Simulation summary

LDA gives a neutral O vacancy (3-fold site) in MgSO4 (Cmcm) (36-atom cell) a calculated max. energy gap near E_F of 4.667 eV and a calculated ε(lowest unoccupied) − ε(highest occupied) of 4.667 eV.